First-principles data

According to DD-r2SCANH with spin-orbit coupling, Cd3Sn2TeI4Br4 in P-3m1 has a theoretical energy gap of 1.2 eV.
At the hybrid DFT (HSE06) level, K₂ZnGeO₄ in Pca2₁, no. 29 shows a theoretical minimum direct band gap of 4.86 eV.
According to DFT (r2SCAN), Zr₅Cd₄PbB₈ in P-6m2, no. 187 has a weighted surface energy of the Wulff shape of 0.69 J/m2, a percentage of total facet area from the dominant form in the equilibrium morphology of 75 % and an elongation of the Wulff shape of 1.
According to hybrid DFT (HSE06), RhSn12Ge2AsO32 in Fmmm has a bandgap calculated with spin–orbit coupling (SOC) of 1.74 eV, a D_calc of 6.86 g/cm³ and a decomposition energy (negative if stable) of 40 meV per atom.
According to DFT (r2SCAN), Ga₂Ti₂Sn₂O₉ in Pbcn, no. 60 has an atomic volume of 14 Å³/atom.
At the DFT (r2SCAN) level, In₄Se₅S in I-4m2, no. 119 shows an E_f of -0.7 eV/atom.
According to DFT (r2SCAN), Ti₃Os₅Ge₂ in I4/m, no. 87 has an atomic volume of 14 Å³/atom.
At the r2SCAN+rVV10 level, KSc₄Zr₄Nb₂C₉F₂ in R-3m, no. 166 shows an E_f of -1.3 eV/atom.
According to hybrid DFT (HSE06), ZnBe₃Te₄ in Pmn2₁, no. 31 has a theoretical energy gap of 2.6 eV.
At the DFT (r2SCAN) level, CuV₄O₁₀ in C2/m, no. 12 shows an E_f of -2.3 eV/atom.
At the a learned potential, on slabs that it relaxed and DFT didn't level, Ti₂SnO₆ in P-31m, no. 162 shows an average surface energy of the equilibrium crystal shape from slabs relaxed with a machine-learned potential rather than DFT of 1.16 J/m2, a surface area share of the dominant form in the equilibrium morphology (slabs relaxed by ML potential, not DFT) of 71 %, an equilibrium crystal shape (ECS) flatness (slabs relaxed by ML potential, not DFT) of 1.24, a Wulff shape elongation (MLIP-relaxed slabs, no DFT relaxation) of 1 and a Wulff shape sphericity (MLIP-relaxed slabs, no DFT relaxation) of 0.93.
According to DFT (PBEsol), the (112) HfZr₂N₃ surface in I4/mmm, no. 139 has a surface energy γ of 2.2 J/m2.